DFT results

Compound & Case & Theory & Remark & Result \\
\hline
Mg diffusion in bulk fcc Al & - & RPBE & the same calculation in r2SCAN missed its lab check & energy of the substitutional Mg above the most stable state of Mg there 0.00 eV; energy of the pair of substitutional Mg and a vacancy on Al sites above the most stable state of Mg there 0.63 eV \\
Ba/W co-substituted Pca2₁ Hf$_{0.5}$Zr$_{0.5}$O$_{2}$ (Ba on 3.12% of cation sites, W on 3.12% of cation sites) & σ = 0, Hf$_{15}$Zr$_{15}$BaWO$_{64}$ SQS (one configuration), homogeneous P reversal through P4_2/nmc & r²SCAN+rVV10 & not checked against measurements; the tetragonal structure is no minimum here, so the path may pass by others & switching barrier 46.1 meV per formula unit; energy of the reversed state relative to the start, with the dopants left in place -10.6 meV per formula unit; spontaneous polarization (half the charge switched along c) 52.3 μC/cm² \\